Simulation summary

We ran MACE-MPA-0+D3(BJ) (machine-learned potential) on Li3 Na5 S4 (Pm) and found that its highest zone-centre vibration of the computed cell is 451.2 cm⁻¹.

We ran rVV10 on Br1 Ga1 (Cmcm) and found that its highest zone-centre vibration of the computed cell is 292.6 cm⁻¹.

When Mg1 Si1 Zn1 (F-43m) is calculated with HISS, the highest zone-centre vibration of the computed cell is 324.0 cm⁻¹.

When Al3 Ga2 In1 N6 (Cm) is calculated with GGA-PBEsol, the highest zone-centre vibration of the computed cell is 737.1 cm⁻¹ and the energy of mixing from InGa5N6 and InAl5N6 in the P31m structure is -5.907 meV/atom.

We ran r2SCAN meta-GGA on Br4 Cl1 Nb1 Rb2 Se1 (I4mm) and found that its highest zone-centre vibration of the computed cell is 344.8 cm⁻¹ and its energy of mixing from Rb2NbSeCl5 and Rb2NbSeBr5 in the I4mm structure is 6.580 meV/atom.

When Ag2CdGeSe2S2 (C2) is calculated with GGA-PBEsol, the highest zone-centre vibration of the computed cell is 353.2 cm⁻¹ and the energy of mixing from Ag2CdGeS4 and Ag2CdGeSe4 in the I-42m structure is 0.859 meV/atom.

We ran PET-OMat-S (machine-learned potential) on Li3 O4 Rh1 (Cmmm) (biaxially strained by -2% in the (010) plane) and found that its highest zone-centre vibration of the computed cell is 627.4 cm⁻¹, its energy relative to the unstrained cell is 3.418 meV/atom and its mean in-plane stress, positive in tension is -3.180 GPa.

When ZnCdSSe (Cm) is calculated with Stillinger-Weber (force field), the highest zone-centre vibration of the computed cell is 428.3 cm⁻¹ and the energy of mixing from Cd2SSe and Zn2SSe in the Cm structure is 15.90 meV/atom.

We ran GGA-PBEsol on hexagonal La2O3 (P-3m1) and found that its highest zone-centre vibration of the computed cell is 532.8 cm⁻¹.

When Al1 Co4 Ga2 Ge1 (Pmmm) is calculated with HSE06 hybrid DFT (remark: doubtful), the highest zone-centre vibration of the computed cell is 337.2 cm⁻¹.

When chalcopyrite MgSnAs2 is calculated with GGA-PBEsol, the highest zone-centre vibration of the computed cell is 283.2 cm⁻¹.

We ran r2SCAN meta-GGA on Cs1 I6 K2 Tl3 (Cm) and found that its highest zone-centre vibration of the computed cell is 102.1 cm⁻¹ and its energy of mixing from KTlI2 and CsTlI2 in the R3m structure is 3.618 meV/atom.